NiSeO3 (Pnma), (001) biaxial strain, ε_∥ = -4.5%, ε_⊥ = 0
functional: r2SCAN+rVV10
remark: not the ground state; doubtful
direction-averaged hole mass m_h (harmonic mean): 1.663 m_e

YAgSe2 (C2/m), biaxially strained by +3% in the (100) plane
functional: GLLB-SC
direction-averaged hole mass m_h (harmonic mean): 0.778 m_e

Bi2Te3 (P21/m)
functional: DFT (PBEsol)
direction-averaged hole mass m_h (harmonic mean): 0.326 m_e
50th-percentile optical transition energy: 2.004 eV
experimental value: Bi2Te3 (R-3m): hole mass 0.2 m_e (300 K)

vacancy-ordered double perovskite Cs2TeBr6, uniaxially strained by +0.75% along [001]
functional: DFT (PBEsol)
remark: doubtful
direction-averaged hole mass m_h (harmonic mean): 1.471 m_e

MgZnMo2N4 (P-3m1)
functional: mTASK
direction-averaged hole mass m_h (harmonic mean): 0.633 m_e

tI16-B2CO
functional: DFT (PBEsol)
direction-averaged hole mass m_h (harmonic mean): 0.681 m_e

PbGe2Br6 (C2/m)
functional: rev-vdW-DF2
remark: doubtful
direction-averaged hole mass m_h (harmonic mean): 1.082 m_e

Mg3Zn3Se5Te (P3m1)
functional: r2SCAN meta-GGA
direction-averaged hole mass m_h (harmonic mean): 0.356 m_e

CsSrCaO6I (R3)
functional: DFT (PBEsol)
remark: doubtful
direction-averaged hole mass m_h (harmonic mean): 3.451 m_e

Li12As2BiP (Imm2), -2.4% uniaxial strain along [010]
functional: PBEsol+D3(BJ)
remark: doubtful
direction-averaged hole mass m_h (harmonic mean): 0.404 m_e

Ag2CaCl4 (C2/m)
functional: DFT (PBEsol)
direction-averaged hole mass m_h (harmonic mean): 1.070 m_e
VRH shear modulus G: 7.04 GPa
polycrystalline Young's modulus (Hill): 19.18 GPa
Poisson's ratio (Hill): 0.362
longitudinal wave velocity of the polycrystalline aggregate: 2.938 km s⁻¹

C2HgN2Se2 (C2/m), in the C2HgN2S2 lattice
functional: r2SCAN+D4
direction-averaged hole mass m_h (harmonic mean): 0.819 m_e

CdIn2SiO6 (R3), R3 ordered phase, 62% dissimilar pairs
functional: DFT (PBEsol)
remark: doubtful
direction-averaged hole mass m_h (harmonic mean): 2.505 m_e

Ga2Al3BAs6 (Cm), biaxially strained by +2.4% in the (010) plane
functional: AM05
direction-averaged hole mass m_h (harmonic mean): 0.141 m_e

MgZnSe2 (R3m), +2.4% biaxial strain in the (10-10) plane
functional: DFT (PBEsol)
direction-averaged hole mass m_h (harmonic mean): 0.322 m_e
E_strained − E_unstrained: 7.612 meV atom⁻¹
average in-plane stress (tensile positive): 2.071 GPa

C13H10N4O5 (C2), pressure: 0.5 GPa
functional: HISS
remark: doubtful
direction-averaged hole mass m_h (harmonic mean): 3.042 m_e

Mg2Zn3S2Se3 (Imm2), biaxially strained by -1% in the (010) plane
functional: r2SCAN meta-GGA
direction-averaged hole mass m_h (harmonic mean): 0.556 m_e
E_strained − E_unstrained: 1.630 meV atom⁻¹
average in-plane stress (tensile positive): -1.155 GPa

Cs2Ag2HfS4 (C222), on the lattice of Cs2Na2HfS4
functional: r2SCAN meta-GGA
direction-averaged hole mass m_h (harmonic mean): 1.073 m_e

Zn2SnSiO6 (R3), in the Zn2SnGeO6 lattice
functional: TASK
remark: doubtful
direction-averaged hole mass m_h (harmonic mean): 2.834 m_e

Tl3TeO3F3 (R3)
functional: DFT-LDA
direction-averaged hole mass m_h (harmonic mean): 1.880 m_e

C5H10N2Te2 (C2/c), pressure: 4 GPa
functional: r2SCAN+D4
remark: doubtful: the cell isn't fully relaxed
direction-averaged hole mass m_h (harmonic mean): 0.765 m_e

Cd3Zn3SSe5 (P3m1)
functional: WC
direction-averaged hole mass m_h (harmonic mean): 0.224 m_e

C7H10O5 (P21), pressure: 1.5 GPa
functional: r2SCAN+D3(BJ)
remark: doubtful
direction-averaged hole mass m_h (harmonic mean): 6.429 m_e

Au2CdSiS4 (I-42m)
functional: DFT (PBEsol)
direction-averaged hole mass m_h (harmonic mean): 0.177 m_e

moissanite-6H (SiC), +1.5% shear deformation between [1-100] and [11-20]
functional: optB88-vdW
direction-averaged hole mass m_h (harmonic mean): 0.746 m_e
experimental value: unstrained SiC (6H, P63mc): hole mass 1 m_e (single overall value)

Al4Ta3NbO16 (C2)
functional: DFT (PBEsol)
direction-averaged hole mass m_h (harmonic mean): 1.811 m_e

BaTa2Se2S4 (Cm), pressure: 2 GPa
functional: r2SCAN meta-GGA
direction-averaged hole mass m_h (harmonic mean): 0.482 m_e

C18H4F4N4Se4 (P-1)
functional: r2SCAN+D4
direction-averaged hole mass m_h (harmonic mean): 2.212 m_e

PbCd3S4 (Pm), biaxially strained by +0.75% in the (001) plane
functional: DFT (PBEsol)
direction-averaged hole mass m_h (harmonic mean): 0.841 m_e
E_strained − E_unstrained: 0.508 meV atom⁻¹
average in-plane stress (tensile positive): 0.476 GPa

NaLi2Rh3S6 (R-3)
functional: mTASK
direction-averaged hole mass m_h (harmonic mean): 1.216 m_e

BeZn3Te3S (R3m)
functional: TPSS
direction-averaged hole mass m_h (harmonic mean): 0.313 m_e

CdZnGeSe4 (I-4), biaxially strained by -4.5% in the (001) plane
functional: TPSS
remark: doubtful
direction-averaged hole mass m_h (harmonic mean): 0.721 m_e